Simulation summary

Task: estimate the SevenNet-0 (machine-learned potential) result for MoPdTe$_4$ [P2$_1$/c] (remark: without LO-TO splitting).
Answer: highest phonon wavenumber at q = 0 (without LO–TO splitting) 138 cm^-1